Simulation summary

C5H9GdN2O8 [C2221] by r2SCAN+SOC => magnetic anisotropy constant 0.055 MJ/m³, magnetic anisotropy energy 0.090 meV per magnetic atom
FeRu<sub>6</sub>P<sub>4</sub> [P-6m2] by r2SCAN+SOC => magnetic anisotropy constant -0.60 MJ/m³, magnetic anisotropy energy -0.55 meV per magnetic atom
Pt<sub>2</sub>AuAl<sub>4</sub> [C2/m] by r²SCAN => field gradient Vzz (Pt) 29.8 ×10²¹ V/m², field gradient's asymmetry (Pt) 0.92, field gradient Vzz (Au) -38.5 ×10²¹ V/m², field gradient's asymmetry (Au) 0.55, quadrupole coupling size (Au) 509 MHz, highest NQR line (Au) 267 MHz
C4H4N2O10V4Zn [Cmcm] by r2SCAN+rVV10 shifted to the HSE06 gap => direct absorption at 589 nm 19 per μm
NaCu2(SeO4)2(OH)2 [C2/m] by r²SCAN => energy above hull 26 meV/atom, cohesive energy 3.66 eV/atom
Fe<sub>2</sub>(C<sub>2</sub>O<sub>4</sub>)(HPO<sub>4</sub>)<sub>2</sub>·2H<sub>2</sub>O [P-1], at T = 300 K by r2SCAN+U+rVV10 => median lifetime (heat carriers) 8.4 ps
orthorhombic Ca<sub>2</sub>Sn, holes by HSE06+SOC => Seebeck coefficient at 600 K (doping 1e+21 per cm³) 28 μV/K
ScMgIr [I4mm], 193Ir Mössbauer spectrum by r²SCAN => quadrupole splitting (Ir) -0.60 mm/s, field gradient Vzz (Ir) -3.92 ×10²¹ V/m², field gradient's asymmetry (Ir) 0.00